RPBE ΔSCF on r2SCAN+rVV10 geometries gives a surface Ni atom (bonded to 5 Si, and to Cl of the adsorbate; level with the adsorbate-free surface's top heavy atom) beside reacted MoCl5 (split into Cl4Mo (on Ni and Si) and Cl (on Si)) on clean (010)-oriented NiSi surface (Pnma convention, b shorter than a and c) (adsorbed at an areal density of 0.89/nm²) (remark: its lab check passed, but had no case like this; the thin slab distorts; the surface is metastable, as it has a lower form; its calibration, in a metal, may not carry over; other products may be lower) a binding energy of the Ni 2p3/2 photoemission line (zero at the Fermi level, calibrated using one measured line) of 852.51 eV.
PBEsol ΔSCF on r2SCAN+rVV10 geometries gives a surface Ni atom (bonded to 6 Al and 4 Ni, and to Br of the adsorbate; 0.2 Å below the adsorbate-free surface's top heavy atom; one of 2 alike) beside reacted HBr (split into Br (on Al and Ni) and H (on Ni)) on clean (110) surface of NiAl (adsorbed at an areal density of 1.08/nm²) (remark: its lab check passed, but had no case like this; other products may be lower) a binding energy of the Ni 2p3/2 photoemission line (zero at the Fermi level, calibrated using one measured line) of 852.52 eV and a ΔE_B(Ni 2p3/2) relative to the substrate line of -0.35 eV.